{"formula": "one Ar atom on free-standing graphene with a six-atom hole (one ring) whose 6 rim atoms each carry one H", "xc": "transition-state theory on HSE06-D3(BJ) on r²SCAN+rVV10 geometries", "remark": "not checked against measurements; rough, by a factor of ten or more; no tunnelling", "log10 of the rate of crossing the barrier through the sheet in s⁻¹ (per opening, from the gas at 1 bar, 25 °C)": -33.3, "log10 of the rate of crossing the barrier through the sheet in s⁻¹ (per opening, from the gas at 1 bar, 400 °C)": -11.4}
{"formula": "single NO molecule on freestanding ML h-BN with one O-substituted nanopore (central N + 3 nearest neighbors removed, 6 edge atoms replaced)", "xc": "transition-state theory on RPBE-D3(0) on r²SCAN+rVV10 geometries", "remark": "not checked against measurements; a lower site may be missing; rough, by a factor of ten or more; no tunnelling", "log10 of the rate of crossing the barrier through the sheet in s⁻¹ (per opening, from the gas at 1 bar, 25 °C)": -9.8, "log10 of the rate of crossing the barrier through the sheet in s⁻¹ (per opening, from the gas at 1 bar, 400 °C)": -1.7}
{"formula": "one selenium atom on defect-free free-standing hexagonal bilayer SiO2", "xc": "transition-state theory on RPBE-D3(0) on r²SCAN+rVV10 geometries", "remark": "not checked against measurements; the atom probably desorbs more easily than it passes; rough, by a factor of ten or more; no tunnelling", "log10 of the rate of crossing the barrier through the sheet in s⁻¹ (from where it lands, 25 °C)": -13.7, "log10 of the rate of crossing the barrier through the sheet in s⁻¹ (from where it lands, 400 °C)": 0.2}
{"formula": "single Ne atom on a freestanding 1H-WS2 monolayer with one S vacancy in the top surface", "xc": "transition-state theory on r²SCAN+rVV10", "remark": "not checked against measurements; rough, by a factor of ten or more; no tunnelling", "log10 of the rate of crossing the barrier through the sheet in s⁻¹ (per opening, from the gas at 1 bar, 25 °C)": -149.5, "log10 of the prefactor for crossing the barrier through the sheet in s⁻¹ (per opening, from the gas at 1 bar, 25 °C)": 5.3, "log10 of the rate of crossing the barrier through the sheet in s⁻¹ (per opening, from the gas at 1 bar, 400 °C)": -62.9, "log10 of the prefactor for crossing the barrier through the sheet in s⁻¹ (per opening, from the gas at 1 bar, 400 °C)": 5.6}
{"formula": "single CO molecule on pristine unsupported hexagonal BL SiO2", "xc": "transition-state theory on HSE06-D3(BJ) on r²SCAN+rVV10 geometries", "remark": "not checked against measurements; rough, by a factor of ten or more; no tunnelling", "log10 of the rate of crossing the barrier through the sheet in s⁻¹ (per opening, from the gas at 1 bar, 25 °C)": -9.7, "log10 of the rate of crossing the barrier through the sheet in s⁻¹ (per opening, from the gas at 1 bar, 400 °C)": -1.6}
{"formula": "one Cl atom on free-standing monolayer h-BN with a divacancy", "xc": "transition-state theory on HSE06-D3(BJ) on r²SCAN+rVV10 geometries", "remark": "not checked against measurements; bonds of the sheet break open; only between two bound sites, not for getting free; leaving the opening costs more; rough, by a factor of ten or more; no tunnelling", "log10 of the rate of crossing the barrier through the sheet in s⁻¹ (from where it lands, 25 °C)": -0.1, "log10 of the rate of crossing the barrier through the sheet in s⁻¹ (from where it lands, 400 °C)": 6.9}
{"formula": "one Ar atom on free-standing monolayer h-BN with a ten-atom hole (two fused rings) whose 8 rim atoms each carry one H", "case": "the relaxed defect's two sides differ, and one is called the upper", "xc": "transition-state theory on rev-vdW-DF2 on r²SCAN+rVV10 geometries", "remark": "not checked against measurements; rough, by a factor of ten or more; no tunnelling", "log10 of the rate of crossing the barrier through the sheet in s⁻¹ (per opening, from the gas at 1 bar, 25 °C)": 3.3, "log10 of the rate of crossing the barrier through the sheet in s⁻¹ (per opening, from the gas at 1 bar, 400 °C)": 5.1}
{"formula": "one argon atom on defect-free free-standing hexagonal bilayer SiO2", "xc": "transition-state theory on HSE06-D3(BJ) on r²SCAN+rVV10 geometries", "remark": "not checked against measurements; rough, by a factor of ten or more; no tunnelling", "log10 of the rate of crossing the barrier through the sheet in s⁻¹ (per opening, from the gas at 1 bar, 25 °C)": -14.7, "log10 of the rate of crossing the barrier through the sheet in s⁻¹ (per opening, from the gas at 1 bar, 400 °C)": -3.2}
{"formula": "one Ne atom on free-standing pristine monolayer 1T-HfS2", "xc": "transition-state theory on HSE06-D3(BJ) on r²SCAN+rVV10 geometries", "remark": "not checked against measurements; bonds of the sheet break open; may not be converged; rough, by a factor of ten or more; no tunnelling", "log10 of the rate of crossing the barrier through the sheet in s⁻¹ (per opening, from the gas at 1 bar, 25 °C)": -68.8, "log10 of the rate of crossing the barrier through the sheet in s⁻¹ (per opening, from the gas at 1 bar, 400 °C)": -27.0}
{"formula": "one He atom on free-standing monolayer h-BN with a triangular nine-atom hole (six B and three N) whose 9 rim atoms each carry one H", "xc": "transition-state theory on HSE06-D3(BJ) on r²SCAN+rVV10 geometries", "remark": "not checked against measurements; rough, by a factor of ten or more; no tunnelling", "log10 of the rate of crossing the barrier through the sheet in s⁻¹ (per opening, from the gas at 1 bar, 25 °C)": 7.7, "log10 of the rate of crossing the barrier through the sheet in s⁻¹ (per opening, from the gas at 1 bar, 400 °C)": 8.0}
{"formula": "one CH4 molecule interacting with a free-standing graphene sheet with a ring hexavacancy whose 6 edge atoms are each bonded to one H atom", "xc": "transition-state theory on RPBE-D3(0) on r²SCAN+rVV10 geometries", "remark": "not checked against measurements; rough, by a factor of ten or more; no tunnelling", "log10 of the rate of crossing the barrier through the sheet in s⁻¹ (per opening, from the gas at 1 bar, 25 °C)": -41.2, "log10 of the rate of crossing the barrier through the sheet in s⁻¹ (per opening, from the gas at 1 bar, 400 °C)": -15.6}
{"formula": "one Ne atom on free-standing monolayer h-BN with a single N vacancy", "case": "the relaxed defect's two sides differ, and one is called the upper", "xc": "transition-state theory on rev-vdW-DF2 on r²SCAN+rVV10 geometries", "remark": "not checked against measurements; rough, by a factor of ten or more; no tunnelling", "log10 of the rate of crossing the barrier through the sheet in s⁻¹ (per opening, from the gas at 1 bar, 25 °C)": -95.1, "log10 of the rate of crossing the barrier through the sheet in s⁻¹ (per opening, from the gas at 1 bar, 400 °C)": -38.8}
{"formula": "one Ne atom on unsupported monolayer graphene containing a six-atom ring vacancy with substitutional N at its 6 edge sites", "xc": "transition-state theory on rev-vdW-DF2 on r²SCAN+rVV10 geometries", "remark": "not checked against measurements; rough, by a factor of ten or more; no tunnelling", "log10 of the rate of crossing the barrier through the sheet in s⁻¹ (per opening, from the gas at 1 bar, 25 °C)": 4.2, "log10 of the rate of crossing the barrier through the sheet in s⁻¹ (per opening, from the gas at 1 bar, 400 °C)": 5.7}
{"formula": "isolated S atom on suspended monolayer h-BN with one N monovacancy", "case": "the relaxed defect's two sides differ, and one is called the upper", "xc": "transition-state theory on RPBE-D3(0) on r²SCAN+rVV10 geometries", "remark": "not checked against measurements; only between two bound sites, not for getting free; leaving the opening costs more; rough, by a factor of ten or more; no tunnelling", "log10 of the rate of crossing the barrier through the sheet in s⁻¹ (from where it lands from above, 25 °C)": -23.4, "log10 of the rate of crossing the barrier through the sheet in s⁻¹ (from where it lands from above, 400 °C)": -3.4}
{"formula": "unsupported defect-free monolayer hexagonal BN carrying a single phosphorus atom", "xc": "transition-state theory on HSE06-D3(BJ) on r²SCAN+rVV10 geometries", "remark": "not checked against measurements; bonds of the sheet break open; the guest pulls one of the sheet's atoms from its place; the atom probably desorbs more easily than it passes; assumes that the spin changes freely; rough, by a factor of ten or more; no tunnelling", "log10 of the rate of crossing the barrier through the sheet in s⁻¹ (from where it lands, 25 °C)": -90.9, "log10 of the rate of crossing the barrier through the sheet in s⁻¹ (from where it lands, 400 °C)": -34.6}
{"formula": "one chlorine atom on defect-free free-standing hexagonal bilayer SiO2", "xc": "transition-state theory on HSE06-D3(BJ) on r²SCAN+rVV10 geometries", "remark": "not checked against measurements; the atom probably desorbs more easily than it passes; rough, by a factor of ten or more; no tunnelling", "log10 of the rate of crossing the barrier through the sheet in s⁻¹ (from where it lands, 25 °C)": -2.0, "log10 of the rate of crossing the barrier through the sheet in s⁻¹ (from where it lands, 400 °C)": 5.3}
{"formula": "one He atom on free-standing pristine monolayer InSe", "xc": "transition-state theory on r²SCAN+rVV10", "remark": "not checked against measurements; rough, by a factor of ten or more; no tunnelling", "log10 of the rate of crossing the barrier through the sheet in s⁻¹ (per opening, from the gas at 1 bar, 25 °C)": -16.4, "log10 of the prefactor for crossing the barrier through the sheet in s⁻¹ (per opening, from the gas at 1 bar, 25 °C)": 6.1, "log10 of the rate of crossing the barrier through the sheet in s⁻¹ (per opening, from the gas at 1 bar, 400 °C)": -3.5, "log10 of the prefactor for crossing the barrier through the sheet in s⁻¹ (per opening, from the gas at 1 bar, 400 °C)": 6.5}
{"formula": "one F atom on free-standing monolayer h-BN with a four-atom hole (one N and its three neighbours) whose 6 rim atoms are replaced by O", "xc": "transition-state theory on HSE06-D3(BJ) on r²SCAN+rVV10 geometries", "remark": "not checked against measurements; rough, by a factor of ten or more; no tunnelling", "log10 of the rate of crossing the barrier through the sheet in s⁻¹ (from where it lands, 25 °C)": -11.4, "log10 of the rate of crossing the barrier through the sheet in s⁻¹ (from where it lands, 400 °C)": 2.5}
{"formula": "one He atom on free-standing graphene with a divacancy whose 4 rim atoms are replaced by N", "xc": "transition-state theory on HSE06-D3(BJ) on r²SCAN+rVV10 geometries", "remark": "not checked against measurements; rough, by a factor of ten or more; no tunnelling", "log10 of the rate of crossing the barrier through the sheet in s⁻¹ (per opening, from the gas at 1 bar, 25 °C)": -23.0, "log10 of the rate of crossing the barrier through the sheet in s⁻¹ (per opening, from the gas at 1 bar, 400 °C)": -6.5}
{"formula": "one Kr atom on unsupported monolayer graphene containing a six-atom ring vacancy with substitutional N at its 6 edge sites", "xc": "transition-state theory on RPBE-D3(0) on r²SCAN+rVV10 geometries", "remark": "not checked against measurements; rough, by a factor of ten or more; no tunnelling", "log10 of the rate of crossing the barrier through the sheet in s⁻¹ (per opening, from the gas at 1 bar, 25 °C)": -19.5, "log10 of the rate of crossing the barrier through the sheet in s⁻¹ (per opening, from the gas at 1 bar, 400 °C)": -5.4}
{"formula": "isolated Se atom on suspended monolayer h-BN with one B monovacancy", "xc": "transition-state theory on RPBE-D3(0) on r²SCAN+rVV10 geometries", "remark": "not checked against measurements; only between two bound sites, not for getting free; leaving the opening costs more; rough, by a factor of ten or more; no tunnelling", "log10 of the rate of crossing the barrier through the sheet in s⁻¹ (from where it lands, 25 °C)": -45.2, "log10 of the rate of crossing the barrier through the sheet in s⁻¹ (from where it lands, 400 °C)": -13.0}
{"formula": "one H2O molecule on free-standing pristine monolayer InSe", "xc": "transition-state theory on r²SCAN+rVV10", "remark": "not checked against measurements; bonds of the sheet break open; rough, by a factor of ten or more; no tunnelling", "log10 of the rate of crossing the barrier through the sheet in s⁻¹ (per opening, from the gas at 1 bar, 25 °C)": -23.7, "log10 of the prefactor for crossing the barrier through the sheet in s⁻¹ (per opening, from the gas at 1 bar, 25 °C)": 4.1, "log10 of the rate of crossing the barrier through the sheet in s⁻¹ (per opening, from the gas at 1 bar, 400 °C)": -8.0, "log10 of the prefactor for crossing the barrier through the sheet in s⁻¹ (per opening, from the gas at 1 bar, 400 °C)": 4.3}
{"formula": "one Xe atom on free-standing monolayer h-BN with a four-atom hole (one N and its three neighbours) whose 6 rim atoms are replaced by O", "xc": "transition-state theory on RPBE-D3(0) on r²SCAN+rVV10 geometries", "remark": "not checked against measurements; rough, by a factor of ten or more; no tunnelling", "log10 of the rate of crossing the barrier through the sheet in s⁻¹ (per opening, from the gas at 1 bar, 25 °C)": -51.4, "log10 of the rate of crossing the barrier through the sheet in s⁻¹ (per opening, from the gas at 1 bar, 400 °C)": -19.6}
{"formula": "one Ar atom on unsupported pristine monolayer MoSe2 in the 1H phase", "xc": "transition-state theory on RPBE-D3(0) on r²SCAN+rVV10 geometries", "remark": "not checked against measurements; rough, by a factor of ten or more; no tunnelling", "log10 of the rate of crossing the barrier through the sheet in s⁻¹ (per opening, from the gas at 1 bar, 25 °C)": -184.5, "log10 of the rate of crossing the barrier through the sheet in s⁻¹ (per opening, from the gas at 1 bar, 400 °C)": -78.6}